Computed values

| formula | space group | system | functional | remark | semilocal electron affinity [eV] | semilocal ionisation energy [eV] |
|---|---|---|---|---|---|---|
| In2Ti2O7(110) | #12 | - | r2SCAN+rVV10 | about 0.6 eV less on a face of like energy | 4.00 | 7.81 |
| Cu2CdGeSe3S | Cm | (001) surface | r²SCAN | - | 4.57 | 4.89 |